First-principles data

crystal & symmetry & system & theory & remark & defect formation energy E^f for a mid-gap Fermi level [eV] \\
\hline
β-GaS & P63/mmc & F on S's site, in the growth that favours it most & r2SCAN+rVV10 with HSE06 band edges & - & 1.77 \\
triclinic Ca4N4Ti & P-1 & La_Ca center, site 2i at 0.26 0.77 0.52, in the growth that favours it most & r2SCAN with HSE06 band edges & - & -0.65 \\
orthorhombic zinc silicon nitride & - & Al_Si center, in the growth that favours it most & r2SCAN with HSE06 band edges & further charges may be stable & 0.99 \\
cubic dysprosium oxide & - & Cr_i center, in the growth that favours it most & r2SCAN with HSE06 band edges & further charges may be stable & 1.50 \\
tetragonal BeS5Zn4 & I-4m2 & Zn_Be center, in the growth that favours it most & r2SCAN with HSE06 band edges & Its formation energy is below zero at every Fermi level, so either the crystal takes up this defect in bulk, or a competing phase that would limit it isn't listed & -0.23 \\
orthorhombic BaCl2·H2O & Pnma & H_i center, in the growth that favours it most & r2SCAN with HSE06 band edges & - & 1.96 \\
Sr6CaZr(BO3)6 & R-3 & Li on Ca's site, in the growth that favours it most & r2SCAN with HSE06 band edges & further charges may be stable & 0.48 \\
bismuth platinate pyrochlore & - & V_Pt center, in equilibrium with the phases into which the crystal would decompose & r2SCAN with HSE06 band edges & further charges may be stable & 2.41 \\
triclinic C22H8F8 & P-1 & Cl_F center, site 2i at 0.49 0.99 0.35, in the growth that favours it most & r2SCAN+rVV10 with HSE06 band edges & - & 0.25 \\
orthorhombic BaCu4S3 & Cmcm & K_Ba center, in the growth that favours it most & r2SCAN with HSE06 band edges & The perfect crystal gains by a distortion that a defect or a carrier set off in another calculation, so it is probably unstable at 0 K, and these numbers are for the undistorted form & -0.07 \\
tetragonal Cd2MgTe4Zn & I-4 & Zn_Mg center, in the growth that favours it most & r2SCAN+rVV10 with HSE06 band edges & - & 0.01 \\
InAsSe & Pnma & Se vacancy, in the growth that favours it most & r2SCAN+rVV10 with HSE06 band edges & - & 1.18 \\
orthorhombic KRbS & Pnma & H_i center, in the growth that favours it most & r2SCAN+rVV10 with HSE06 band edges & - & 1.31 \\
tetragonal CdMgP4Si2 & I-4 & C_P center, in the growth that favours it most & r2SCAN with HSE06 band edges & further charges may be stable & 2.10 \\
orthorhombic As6Ca5Sn2 & Pbam & As_Sn center, in the growth that favours it most & r2SCAN+rVV10 with HSE06 band edges & - & 0.87 \\
monoclinic Bi3In5S12 & C2/m & V_S center, site 4i at 0.19 0 0.35, in the growth that favours it most & r2SCAN with HSE06 band edges & further charges may be stable & -0.20 \\